DFT results

Compound & System & Functional & Remark & Thermochemical threshold at 0 K [eV] \\
\hline
gas-phase dissociative ionization e⁻ + Mo(PhEt)(CO)2 → Mo(PhEt)(CO)⁺ + CO + 2 e⁻ & PhEt: ethylbenzene & PBE0-D3(BJ)//ωB97X-D3(BJ) & not checked against measurements & 8.45 \\
dissociative electron ionization of gaseous Pd(OAc) to rearranged OAc⁺ + Pd + 2e⁻ & - & PBE0-D3(BJ)//ωB97X-D3(BJ) & not checked against measurements & 10.67 \\
the gas-phase dissociative electron attachment e⁻ + WH2 → WH⁻ + H & - & CCSD(T)//ωB97X-D3(BJ) & not checked against measurements & 1.80 \\
gas-phase dissociative electron attachment e⁻ + AlF3(SMe2) → AlF3⁻ + Me2S & - & B2GP-PLYP-D3(BJ)//ωB97X-D3(BJ) & not checked against measurements & 0.38 \\
formation of the SiF(NH2)2⁺/NH2⁻ ion pair in electron collisions with free SiF(NH2)3 molecules & - & ωB97M-V//ωB97X-D3(BJ) & not checked against measurements & 10.51 \\
H⁺ fragment ion production via e⁻ + SnH2(NH2)2 → SnH(NH2)2 + H⁺ + 2e⁻ in the gas phase & - & PBE0-D3(BJ)//ωB97X-D3(BJ) & not checked against measurements & 16.53 \\
the gas-phase dissociative electron attachment e⁻ + IrH(chd) → IrH⁻ + chd & chd: 1,3-cyclohexadiene & B2GP-PLYP-D3(BJ)//ωB97X-D3(BJ) & not checked against measurements; spin-contaminated & 2.18 \\
gas-phase dissociative ionization e⁻ + SiF3(dmae) → SiF3 + dmae⁺ (rearranged) + 2 e⁻ & dmae: 2-dimethylaminoethoxo & PBE0-D3(BJ)//ωB97X-D3(BJ) & not checked against measurements & 10.28 \\
gas-phase ion-pair formation e⁻ + SiMe3(O2CH) → SiMe3⁺ + O2CH⁻ + e⁻ & - & B2GP-PLYP-D3(BJ)//ωB97X-D3(BJ) & not checked against measurements & 8.06 \\
the gas-phase dissociative ionization e⁻ + CHFClI → CFClI⁺ + H + 2 e⁻ & - & PBE0-D3(BJ)//ωB97X-D3(BJ) & - & 11.80 \\
gas-phase dissociative electron attachment e⁻ + WF5(SMe) → WF5 + SMe⁻ & - & ωB97M-V//ωB97X-D3(BJ) & not checked against measurements; far from the other functionals & 0.33 \\
BH(AsH3)⁺ (rearranged) + H + 2e⁻ channel in the electron ionization of gas-phase BH2(AsH3) & - & r²SCAN-D4//ωB97X-D3(BJ) & not checked against measurements; the neutral has a lower form & 10.66 \\
reaction HfS2(g) + e⁻ → HfS⁻(g) + S(g) & - & B2GP-PLYP-D3(BJ)//ωB97X-D3(BJ) & not checked against measurements; spin-contaminated & 3.58 \\
gas-phase dissociative ionization e⁻ + Si(tBu)F2 → Si(tBu)F⁺ + F + 2 e⁻ & - & CCSD(T)//ωB97X-D3(BJ) & not checked against measurements & 13.37 \\
reaction TeF3(g) + e⁻ → TeF2⁺(g) + F(g) + 2e⁻ & - & ωB97M-V//ωB97X-D3(BJ) & not checked against measurements & 12.46 \\
electron-induced dipolar dissociation of gaseous SeO(OH) into O⁻ and Se(OH)⁺ & - & CCSD(T)//ωB97X-D3(BJ) & not checked against measurements & 11.85 \\
Cl⁺ fragment ion production via e⁻ + GaCl(OH)2 → Ga(OH)2 + Cl⁺ + 2e⁻ in the gas phase & - & ωB97M-V//ωB97X-D3(BJ) & not checked against measurements & 17.25 \\
DEA reaction of an isolated Au(N2) molecule yielding Au⁻ and neutral N2 & - & CCSD(T)//ωB97X-D3(BJ) & not checked against measurements & -2.26 \\
gas-phase dissociative ionization e⁻ + CH2=CHCN → C2H3 + CN⁺ + 2 e⁻ & parent molecule: acrylonitrile & B2GP-PLYP-D3(BJ)//ωB97X-D3(BJ) & this method's mean absolute error is over its lab check's limit & 19.84 \\
electron-induced dipolar dissociation of gaseous CoF(NH2) into F⁻ and Co(NH2)⁺ & - & B2GP-PLYP-D3(BJ)//ωB97X-D3(BJ) & not checked against measurements & 9.40 \\
gas-phase dissociative ionization e⁻ + MoCl3(PMe3) → MoCl3⁺ + PMe3 + 2 e⁻ & - & r²SCAN-D4//ωB97X-D3(BJ) & not checked against measurements; a ground state's spin is unsure & 10.29 \\
dissociative electron ionisation of an isolated BH molecule (products: B, H⁺, 2 e⁻) & - & B2GP-PLYP-D3(BJ)//ωB97X-D3(BJ) & not checked against measurements & 16.98 \\
gas-phase dissociative ionization e⁻ + ZrCp(OH)3 → Zr(OH)3 + Cp⁺ + 2 e⁻ & - & PBE0-D3(BJ)//ωB97X-D3(BJ) & not checked against measurements & 12.10 \\
reaction IrCl2Br(g) + e⁻ → IrClBr⁺(g) + Cl(g) + 2e⁻ & - & ωB97M-V//ωB97X-D3(BJ) & not checked against measurements; a ground state's spin is unsure & 12.32 \\